First-principles data

crystal, system, method, remark, result
the reaction Si(CH3)(OC(CF3)(CHC(CF3)(O)))* → SiOC(CF3)(CHC(CF3)(O))* + CH3* on Ru(0001), -, r²SCAN+rVV10//rev-vdW-DF2, the same calculation in rev-vdW-DF2 missed its lab check, energy barrier for the surface reaction from the adsorbed initial state 1.10 eV
MoOCl₄(ads) → MoOCl₃(ads) + Cl(ads) on Mo(110) at a B precoverage of 23.2 nm⁻², in-plane cell area 1.12 nm², optB88-vdW//rev-vdW-DF2, the same calculation in rev-vdW-DF2 missed its lab check on clean surfaces' barriers; an adsorbed state may be short-lived, energy barrier for the surface reaction from the adsorbed initial state 0.21 eV
"elementary step cyclo[CH₂CH₂CH₂CHCH₂CH₂CHCH]* → 1,5-COD* + H* over Rh(111)", "cod: 1,5-cyclooctadiene", RPBE//rev-vdW-DF2, -, energy barrier for the surface reaction from the adsorbed initial state 0.43 eV
reaction SiO* → O* + Si* on Si-terminated hexagonal MoSi2(10-11), -, optB88-vdW//rev-vdW-DF2, the same calculation in rev-vdW-DF2 missed its lab check, energy barrier for the surface reaction from the adsorbed initial state 0.46 eV; apparent activation energy relative to the gas-phase reactant -2.16 eV
dissociation of MoN(CO)* into MoN* and CO* on Mo/N-terminated β-Mo₂N(001), -, r²SCAN+rVV10//rev-vdW-DF2, the same calculation in rev-vdW-DF2 missed its lab check; the saddle is mainly another motion than the bond's breaking, energy barrier for the surface reaction from the adsorbed initial state 0.28 eV
the reaction CH2CHCHCHCHCHCC* → CHCHCHCC* + CH2CHCH* on Cu(111), -, RPBE//rev-vdW-DF2, -, energy barrier for the surface reaction from the adsorbed initial state 1.91 eV
the reaction Al(CH2CHCH2)(CH3)2* → Al(CH2CHCH2)(CH3)* + CH3* on Al/Co-terminated CoAl(110), -, optB88-vdW//rev-vdW-DF2, the same calculation in rev-vdW-DF2 missed its lab check; a bond is so stretched that an adsorbate may be little more than its pieces; the path may not begin at the reactant's pose, energy barrier for the surface reaction from the adsorbed initial state 0.43 eV
surface reaction AlCl₂_ads → AlCl_ads + Cl_ads on single-crystal Ir(111), -, r²SCAN+rVV10//rev-vdW-DF2, the same calculation in rev-vdW-DF2 missed its lab check, energy barrier for the surface reaction from the adsorbed initial state 0.38 eV